First-principles data

At the r²SCAN level, WSi2 (I4/mmm) (C11b structure, in compression along [001], other stresses relaxed) shows a lowest phonon frequency (over a small supercell's wavevectors without the translations, negative if imaginary, at 12% compressive strain) of 3.98 THz and a lowest phonon frequency (over a small supercell's wavevectors without the translations, negative if imaginary, at 16% compressive strain) of -0.36 THz.

According to r²SCAN, RuAl (Pm-3m) (in biaxial tension in (100), equal strains in the plane, free along its normal) (remark: run without spin, though a magnetic state lies lower at the highest stress; past the first instability in r2SCAN) has a lowest phonon frequency (over a small supercell's wavevectors without the translations, negative if imaginary, at 12% biaxial strain) of -1.22 THz and a lowest phonon frequency (over a small supercell's wavevectors without the translations, negative if imaginary, at 14% biaxial strain) of -2.03 THz.

At the r²SCAN level, CaF2 (Fm-3m) (CaF2 prototype, tensile axis ∥ [111], all other σij = 0) shows a lowest phonon frequency (over a small supercell's wavevectors without the translations, negative if imaginary, at 7.5% tensile strain) of 2.68 THz and a lowest phonon frequency (over a small supercell's wavevectors without the translations, negative if imaginary, at 10% tensile strain) of 1.53 THz.

At the r²SCAN level, CoSi2 (Fm-3m) (fluorite-type structure, in biaxial tension in (100), equal strains in the plane, free along its normal) (remark: past the first instability in r2SCAN) shows a lowest phonon frequency (over a small supercell's wavevectors without the translations, negative if imaginary, at 14% biaxial strain) of -1.68 THz, a lowest phonon frequency (over a small supercell's wavevectors without the translations, negative if imaginary, at 16% biaxial strain) of -3.33 THz, a lowest phonon frequency (over a small supercell's wavevectors without the translations, negative if imaginary, at 18% biaxial strain) of -4.41 THz and a lowest phonon frequency (over a small supercell's wavevectors without the translations, negative if imaginary, at 20% biaxial strain) of -5.18 THz.

According to r²SCAN, MoSi2 (I4/mmm) (C11b, [100](011) shear, all other σij = 0) (remark: past the first instability in r2SCAN) has a lowest phonon frequency (over a small supercell's wavevectors without the translations, negative if imaginary, at 17.5% shear strain) of -1.70 THz.

According to r²SCAN, Ru (P63/mmc) (under a constant hydrostatic pressure of 4 GPa, in shear on (0001) along [1-100], other stresses relaxed, stress and strain counted from the hydrostatic state) has a lowest phonon frequency (over a small supercell's wavevectors without the translations, negative if imaginary, at 12.2% shear strain) of 2.86 THz.

According to r²SCAN, GaAs (F-43m) (under uniaxial tension along [210], all other stress components relaxed) has a lowest phonon frequency (over a small supercell's wavevectors without the translations, negative if imaginary, at 20% tensile strain) of 1.78 THz.

At the r²SCAN level, CeO2 (Fm-3m) (CaF2 prototype, tensile axis ∥ [110], all other σij = 0) (remark: past the first instability in r2SCAN) shows a lowest phonon frequency (over a small supercell's wavevectors without the translations, negative if imaginary, at 15% tensile strain) of -1.17 THz and a lowest phonon frequency (over a small supercell's wavevectors without the translations, negative if imaginary, at 22.5% tensile strain) of -4.34 THz.

According to r²SCAN, Ir (Fm-3m) (under uniaxial tension along [211], all other stress components relaxed) has a lowest phonon frequency (over a small supercell's wavevectors without the translations, negative if imaginary, at 5% tensile strain) of 1.90 THz.

According to r²SCAN, ZnO (P6_3mc) (wurtzite, (11-20)[0001] shear, all other stress components relaxed) has a lowest phonon frequency (over a small supercell's wavevectors without the translations, negative if imaginary, at 17.5% shear strain) of 1.88 THz and a lowest phonon frequency (over a small supercell's wavevectors without the translations, negative if imaginary, at 24.5% shear strain) of 1.70 THz.

At the r²SCAN level, Pt (Fm-3m) (shear plane (110), shear direction [001], remaining stresses zero) (remark: a lower, probably false magnetic state was set aside; past the first instability in r2SCAN) shows a lowest phonon frequency (over a small supercell's wavevectors without the translations, negative if imaginary, at 7% shear strain) of 1.57 THz and a lowest phonon frequency (over a small supercell's wavevectors without the translations, negative if imaginary, at 12.2% shear strain) of 1.07 THz.

According to r²SCAN, Mo (Im-3m) (in tension along [100], other stresses relaxed) has a lowest phonon frequency (over a small supercell's wavevectors without the translations, negative if imaginary, at 12.5% tensile strain) of 1.34 THz.

At the r²SCAN level, Ga2O3 (C2/m) (β-Ga₂O₃ prototype, setting b < c < a, β = 104°, shear in the (100)[010] slip system, other σij = 0) shows a lowest phonon frequency (over a small supercell's wavevectors without the translations, negative if imaginary, at 12.2% shear strain) of 3.02 THz and a lowest phonon frequency (over a small supercell's wavevectors without the translations, negative if imaginary, at 14% shear strain) of 2.91 THz.

According to r²SCAN, Al (Fm-3m) (under equibiaxial tensile strain in the (110) plane, relaxed along the normal) (remark: past the first instability in r2SCAN) has a lowest phonon frequency (over a small supercell's wavevectors without the translations, negative if imaginary, at 14% biaxial strain) of -1.64 THz.

According to r²SCAN, AlAs (F-43m) (shear plane (111), shear direction [11-2], remaining stresses zero) has a lowest phonon frequency (over a small supercell's wavevectors without the translations, negative if imaginary, at 35% shear strain) of 1.22 THz.

At the r²SCAN level, SiO2 (P3_121) (α-quartz phase, tensile loading in the [10-11] direction, remaining stresses relaxed to zero) (remark: the indices depend on the axes' setting, which may be turned 180° about c from the usual one) shows a lowest phonon frequency (over a small supercell's wavevectors without the translations, negative if imaginary, at 30% tensile strain) of 2.36 THz.